First-principles data

* AlMo (Fd-3m, No. 227): PET-OMAD-S (machine-learned potential) modulus of rigidity (Hill average) 50.83 GPa, aggregate Young's modulus Y (VRH) 139.9 GPa, C11 209.2 GPa, C12 178.5 GPa, C44 106.7 GPa, ν_VRH 0.377
* Cu2Ir3La (P6/mmm, No. 191): MACE-MPA-0 (machine-learned potential) modulus of rigidity (Hill average) 62.63 GPa, aggregate Young's modulus Y (VRH) 167.4 GPa, C11 253.4 GPa, C12 143.6 GPa, C13 113.7 GPa, C33 284.6 GPa
* ZrNb2C2 (Immm): PET-MAD-S 1.6 (machine-learned potential) modulus of rigidity (Hill average) 121.2 GPa, aggregate Young's modulus Y (VRH) 298.9 GPa, ν_VRH 0.233, longitudinal acoustic velocity (polycrystalline average) 7.007 km s⁻¹, shear sound speed (polycrystalline) 4.132 km s⁻¹, Debye temperature ΘD from the average sound velocity 564.4 K
* Al4GaInSb6 (P3m1, No. 156): PBEsol modulus of rigidity (Hill average) 27.00 GPa, aggregate Young's modulus Y (VRH) 68.90 GPa, C11 90.96 GPa, C12 35.18 GPa, C13 25.43 GPa, C33 107.4 GPa
* Sb2STeSe (P2/m): LDA modulus of rigidity (Hill average) 25.81 GPa, aggregate Young's modulus Y (VRH) 64.36 GPa, largest normal-mode wavenumber at the simulation cell's Brillouin-zone center 212.8 cm-1, ν_VRH 0.247
* ScRhNiHg (F-43m): PET-OMat-S (machine-learned potential) modulus of rigidity (Hill average) 20.33 GPa, aggregate Young's modulus Y (VRH) 58.00 GPa, C11 134.8 GPa, C12 130.9 GPa, C44 58.75 GPa, ν_VRH 0.427
* MoW2Si (P4_2/mmc, No. 131): PET-OMAD-S (machine-learned potential) modulus of rigidity (Hill average) 127.5 GPa, aggregate Young's modulus Y (VRH) 329.4 GPa, C11 499.4 GPa, C12 147.2 GPa, C13 143.8 GPa, C33 499.3 GPa
* chalcopyrite InAuTe2: PBEsol modulus of rigidity (Hill average) 16.10 GPa, aggregate Young's modulus Y (VRH) 43.65 GPa, C11 63.02 GPa, C12 44.04 GPa, C13 44.12 GPa, C33 62.90 GPa
* SnBePbMgTe4 (P2/m, No. 10): PET-MAD-S 1.6 (machine-learned potential) modulus of rigidity (Hill average) 22.12 GPa, aggregate Young's modulus Y (VRH) 57.30 GPa, ν_VRH 0.295, longitudinal acoustic velocity (polycrystalline average) 3.432 km s⁻¹, shear sound speed (polycrystalline) 1.850 km s⁻¹, Debye temperature ΘD from the average sound velocity 202.7 K
* SnZn2Mg3 (P4/mmm, No. 123): PET-MAD-S 1.6 (machine-learned potential) modulus of rigidity (Hill average) 15.48 GPa, aggregate Young's modulus Y (VRH) 41.90 GPa, C11 66.05 GPa, C12 33.53 GPa, C13 42.48 GPa, C33 59.03 GPa
* PdZnTi4 (Cmmm, No. 65): PET-OMat-S (machine-learned potential) modulus of rigidity (Hill average) 42.70 GPa, aggregate Young's modulus Y (VRH) 114.0 GPa, ν_VRH 0.335, longitudinal acoustic velocity (polycrystalline average) 5.292 km s⁻¹, shear sound speed (polycrystalline) 2.635 km s⁻¹, Debye temperature ΘD from the average sound velocity 346.9 K
* Sr2Zn2GeSn (P-6m2, No. 187): MACE-MPA-0 (machine-learned potential) modulus of rigidity (Hill average) 26.34 GPa, aggregate Young's modulus Y (VRH) 65.79 GPa, C11 99.67 GPa, C12 36.59 GPa, C13 29.48 GPa, C33 42.42 GPa
* Hf3BN (R3m, No. 160): PBEsol modulus of rigidity (Hill average) 61.21 GPa, aggregate Young's modulus Y (VRH) 162.7 GPa, C11 312.2 GPa, C12 99.12 GPa, C13 76.36 GPa, C33 303.5 GPa
* LaBaNaI6 (P3, No. 143): PBEsol modulus of rigidity (Hill average) 11.19 GPa, aggregate Young's modulus Y (VRH) 29.25 GPa, C11 37.59 GPa, C12 16.73 GPa, C13 21.54 GPa
* Ga2CuRh4Y (P4/mmm, No. 123): PET-OMAD-S (machine-learned potential) modulus of rigidity (Hill average) 65.05 GPa, aggregate Young's modulus Y (VRH) 173.3 GPa, C11 268.1 GPa, C12 102.8 GPa, C13 144.7 GPa, C33 231.6 GPa
* In5C3N (P6_3mc, No. 186): PET-MAD-S 1.6 (machine-learned potential) modulus of rigidity (Hill average) 55.55 GPa, aggregate Young's modulus Y (VRH) 141.7 GPa, C11 199.8 GPa, C12 89.18 GPa, C13 56.20 GPa, C33 159.5 GPa